DFT results

[PBE0-D3(BJ)] gaseous [In(OiPr)]2: minimum In-O distance from the central atom to a ligand = 2.215 Å, maximum In-O distance between the central atom and its ligands = 2.233 Å, intrinsic atomic orbital charge on the central In = 0.44 e, q(In) of the central atom from Bader analysis = 0.72 e, internuclear distance between the central atoms = 3.589 Å
[PBE0-D3(BJ)] gaseous In(tfac), tfac: trifluoroacetylacetonato: minimum In-O distance from the central atom to a ligand = 2.259 Å, maximum In-O distance between the central atom and its ligands = 2.265 Å, intrinsic atomic orbital charge on the central In = 0.54 e, q(In) of the central atom from Bader analysis = 0.78 e